Relaxed structures from a DFT study of the reaction TiCl2* → TiCl* + Cl* (further dissociation; following TiCl4 → TiCl3* + Cl* and then TiCl3* → TiCl2* + Cl*; the grafted Ti is bonded to four Co of the surface) on bare Co(0001)

They can include metastable forms and reference structures, such as a clean host or a free molecule. Learned potentials proposed many of the starting structures, and made any amorphous part.

A slab (Cl4Co64Ti, net moment 113.9 μB), relaxed in r2SCAN+rVV10 with the first 32 atoms held:
69
Lattice="9.8533 0 0 -4.9267 8.5332 0 0 0 22.5" pbc="T T F"
Co 0 1.422 6
Co 2.463 1.422 6
Co 4.927 1.422 6
Co 7.39 1.422 6
Co -1.232 3.556 6
Co 1.232 3.556 6
Co 3.695 3.556 6
Co 6.158 3.556 6
Co -2.463 5.689 6
Co 0 5.689 6
Co 2.463 5.689 6
Co 4.927 5.689 6
Co -3.695 7.822 6
Co -1.232 7.822 6
Co 1.232 7.822 6
Co 3.695 7.822 6
Co 1.232 0.711 8.001
Co 3.695 0.711 8.001
Co 6.158 0.711 8.001
Co 8.622 0.711 8.001
Co 0 2.844 8.001
Co 2.463 2.844 8.001
Co 4.927 2.844 8.001
Co 7.39 2.844 8.001
Co -1.232 4.978 8.001
Co 1.232 4.978 8.001
Co 3.695 4.978 8.001
Co 6.158 4.978 8.001
Co -2.463 7.111 8.001
Co 0 7.111 8.001
Co 2.463 7.111 8.001
Co 4.927 7.111 8.001
Co 0.016 1.41 10.049
Co 7.374 1.444 10.027
Co 1.222 3.566 10.031
Co 4.934 5.67 10.024
Co 2.446 1.422 10.074
Co 4.921 1.433 10.052
Co -1.252 3.563 10.073
Co 3.695 3.552 10.061
Co 6.155 3.554 10.105
Co -2.478 5.689 10.104
Co -0.013 5.692 10.079
Co 2.462 5.709 10.065
Co -1.232 7.818 10.07
Co 1.228 7.814 10.075
Co 3.666 7.817 10.059
Co -3.682 7.853 10.056
Co 3.701 0.74 11.946
Co 6.176 0.697 11.948
Co 8.605 0.747 11.943
Co 1.247 4.948 11.948
Co 4.951 7.091 11.928
Co -0.012 2.842 11.952
Co 4.888 2.825 12.047
Co 2.456 2.863 11.957
Co -1.209 4.979 12.037
Co 3.685 5.003 11.951
Co -0.022 7.13 12.028
Co 1.242 0.721 12.104
Co 7.424 2.827 12.067
Co 6.111 5.005 12.053
Co -2.476 7.102 12.053
Co 2.445 7.103 12.091
Cl 6.126 3.545 13.891
Cl -1.202 6.397 13.9
Ti 4.351 8.183 13.862
Cl 1.269 0.805 14.615
Cl 2.505 7.062 14.626
